DFT results

formula	case	method	remark	result
2×1-reconstructed Si(001), otherwise H-terminated	reaction SiH2Cl* + H* → SiH2* + HCl(g) (elimination from an adsorbed fragment; the group's Cl leaves with the other site's H) at the two atoms of one dimer (Ge-SiH2Cl and Ge-H), 2.36 nm² cell	HSE06-D3(BJ)//r²SCAN+rVV10	not checked against measurements; a lower path may exist	activation barrier (from the start of the path) 2.80 eV
Si(100)-(2×1), with one OH and one H on each dimer, and every OH on the same side of the row	reaction O-H* + SiMe3(NMe2) → O-SiMe3* + HNMe2 (first ligand exchange), 1.18 nm² cell	rev-vdW-DF2//r²SCAN+rVV10	r2SCAN+rVV10 missed its lab check on barriers	activation barrier (from the adsorbed state) 0.55 eV; transition-state energy (relative to the separated reactants) -0.26 eV; reverse barrier (from the adsorbed products) 0.95 eV; overall barrier (largest rise from any state to a later one, desorption included) 0.55 eV
a-Si3N4 with 4.3 NH2/nm² and 4.3 NH/nm²	reaction [C2H3O2]* + Ru(acac)3 → acac* + [C2H3O2]Ru(acac)2 (Ru(acac)3 = tris(acetylacetonato)ruthenium) at a full inhibitor layer of acetic acid (bound by AcOH + NH2* → C2H3O2* + NH3; 4.3 per nm²), 1.16 nm² cell	r²SCAN+rVV10	not checked against measurements; crowded by its periodic images; from a constrained structure, not a true saddle; its edge-sharing tetrahedra may be unusually reactive; one patch of a glass that a learned potential made; the slab has a lower form	activation barrier (from the adsorbed state) 4.08 eV
α-cristobalite SiO2(101) with 4.9 single silanols per nm²	etch step (*O)2ZrF2 + HF(g) + H2O(g) → (*O)ZrF3···*OH + H2O(g) (HF adding across the Zr-O back bond, with H2O as the proton's relay; once the site has reacted with 1 HF; Zr in place of the reacting Si atom; the site also has a dative bond to *OH), 1.63 nm² cell	HSE06-D3(BJ)//r²SCAN+rVV10	r2SCAN+rVV10 missed its lab check on barriers; a lower adsorbed state, with the proton already passed, may exist	activation barrier (from the adsorbed state) 0.18 eV; overall barrier (largest rise from any state to a later one, desorption included) 0.98 eV
pristine Ge(100) in the p(2×2) asymmetric-dimer structure	etch step COF2(g) → COF (on 1 Ge) + F (on 1 Ge) (COF2 breaking its C-F bond), 1.28 nm² cell	rev-vdW-DF2//r²SCAN+rVV10	not checked against measurements	activation barrier (from the adsorbed state) 0.21 eV; transition-state energy (relative to the separated reactants) -0.23 eV; reverse barrier 1.47 eV; overall barrier (largest rise from any state to a later one) 0.21 eV
clean tungsten (110) surface	reaction Cl* + SiMe3* → SiMe3Cl (ligand's removal by a reducing agent's fragment; following SiMe3Cl → SiMe3* + Cl*; the grafted Si is bonded to three W of the surface), 1.13 nm² cell	r²SCAN+rVV10	not checked against measurements; a higher saddle may lie on the way	activation barrier 2.28 eV; reverse barrier (from the adsorbed products) 0.37 eV; overall barrier (largest rise from any state to a later one, desorption included) 2.62 eV
non-crystalline Al2O3 with 7.2 surface OH groups per square nanometer	reaction C2H5S* → C2H4 + S* + H* at a full inhibitor layer of ethanethiol (bound by EtSH + OH* → C2H5S* + H2O; 4.5 per nm²), 1.11 nm² cell	ωB97M-V//r²SCAN+rVV10	r2SCAN+rVV10 missed its lab check on layers' densities and losses; one patch of a glass that a learned potential made; the slab has a lower form	activation barrier 2.53 eV; reaction energy (to the adsorbed products) 1.75 eV; reaction energy (to the separated products) 1.97 eV; desorption energy of the gaseous product 0.21 eV
non-crystalline TiO2 with 4.1 surface OH groups per square nanometer	reaction O-H* + Mo(NtBu)2(NMe2)2 → O-Mo(NtBu)2(NMe2)* + HNMe2 (Mo(NtBu)2(NMe2)2 = bis(tert-butylimido)bis(dimethylamido)molybdenum), 1.46 nm² cell	optB88-vdW//r²SCAN+rVV10	r2SCAN+rVV10 missed its lab check on barriers; a lower path may exist; one patch of a glass that a learned potential made	activation barrier (from the adsorbed state) 0.23 eV; transition-state energy (relative to the separated reactants) -1.59 eV